rhombohedral Y2CoCrO6 (No. 148); WC; largest on-site spin moment 2.441 μB
Br3F (Cmc21); DFT (r2SCAN) (remark: doubtful); m_e* 0.98 mₑ
orthorhombic Cu2PbSe2Te (No. 44); r2SCAN+rVV10; calculated VBM–CBM gap 0.0 eV
Sr2CdAl7 (P-4m2); DFT (PBEsol); bulk elastic modulus 57 GPa
orthorhombic VPtGa (No. 63); DFT (r2SCAN) (remark: doubtful: it includes the strain energy of another functional's geometry); ΔH_f -0.6 eV per atom
cubic TiIrCu4 (No. 216), (001) plane strained biaxially by +2.4%; r2SCAN+rVV10+SOC; density of states within about 0.2 eV of the Fermi energy 0.785 states/eV per atom; strain energy 14.46 meV atom⁻¹; mean in-plane stress σ_∥ (positive = tensile) 7.492 GPa
CCl3F3Si (C2/m), +2.4% uniaxial strain along [100]; r2SCAN0; calculated direct gap E_g,dir 9.085 eV
orthorhombic ordered Sn0.4Ge0.6Se (No. 71); PET-OMAD-S (machine-learned potential); ΔH_f -0.3 eV per atom